Compound	Space group	Method	Optical absorption per unit volume of a small spherical particle in water between 400 and 700 nm [μm²/μm³]	Optical absorption per unit volume of a small spherical particle in water between 700 and 1350 nm [μm²/μm³]
VMn2Zn	P4/mmm	r2SCAN	12	6.3
NbAuAl	P-6m2	r2SCAN	16	4.5
Sc6RhIr5	Cmmm, no. 65	r2SCAN	23	3.8
Sc6Ni2Ag	Immm, no. 71	r2SCAN	19	5.2
Cr4Mn5Al	P4/mmm	r2SCAN	12	8.0
ZrTi2InC	P4/mmm, no. 123	r2SCAN	10	5.0
SrLaMnO4	I4mm, no. 107	r2SCAN+U	7.1	7.1
HfPt5Sb	P4/mmm, no. 123	r2SCAN	8.5	4.2
SrLa4P5	Immm, no. 71	r2SCAN+rVV10	13	8.8
SrZnSn2	P2_1/m, no. 11	r2SCAN	13	6.2
SrAgAu	P-6m2, no. 187	r2SCAN	35	12
MnIrZn2	I4/mmm	r2SCAN	13	7.9
LaNiSn2	Cmcm, no. 63	r2SCAN	15	6.5
Rh4PdPt2	R-3m, no. 166	r2SCAN	7.8	1.4
Ti3Ta2MoB4	Amm2	r2SCAN	12	5.4
LaAu3Ga2	C2/m, no. 12	r2SCAN	23	4.9
CrMnAl2	P4mm, no. 99	r2SCAN	10	3.4
HoPd2Ge	Pnma, no. 62	r2SCAN	16	4.8
SrMg2Sn2	P4/nmm, no. 129	r2SCAN	11	6.1
Zr4PtGa3	Pmm2	r2SCAN	17	5.9
Ca4Ag2In	P63/mmc	r2SCAN	39	5.1
Au2InGaTe4	I-4, no. 82	r2SCAN+rVV10	11	3.2
fcc Pu	-	r2SCAN	8.1	2.4
Sr3Au4Sb4	Immm, no. 71	r2SCAN+rVV10	16	8.8
Mn7GaN2	P4/mmm, no. 123	r2SCAN	15	6.2
TiRh5Ga2	I4/mmm, no. 139	r2SCAN	8.3	3.1
BaCa2Au6	Immm	r2SCAN	22	8.9
Ni2ZnSi	P4/mmm, no. 123	r2SCAN	21	6.4
ZrGa2	Imma, no. 74	r2SCAN	11	4.2
Nb3IrPt2	P4/mmm, no. 123	r2SCAN	11	4.3
Ba2In3Sn	Pmm2, no. 25	r2SCAN	14	4.7
ScPt2Au	I-4m2, no. 119	r2SCAN	9.5	4.4